Calculated properties

- cubic Ca2 Mn1 O6 Zr1 (Fm3̄m, no. 225): HSE06 (remark: not the ground state) lowest zone-centre optic mode frequency (negative when imaginary) -204.8 cm^-1